Formula  Space group  System  Functional  Remark  Result
Ga2 Na1 Zn2  I4/mmm  (100) surface, 4.0 Å film  DFT-PBEsol  doubtful: it includes the strain energy of another functional's geometry  surface energy 0.87 J/m²
Co4 Ge1 Si3  R3  Pt(Co) defect (next to 6 Co, 1 Ge and 6 Si), 25% Pt  DFT-PBE  -  calculated gap between filled and empty levels 0.000 eV
As1 Ge1 Se1  Pnna  2D slab, 3 layers  r²SCAN+D3(BJ)  -  cleavage energy 0.31 J/m²
S3 Sb2  R-3m  2D slab, 1 layer  PBE+D3(BJ)  -  ionization potential 5.81 eV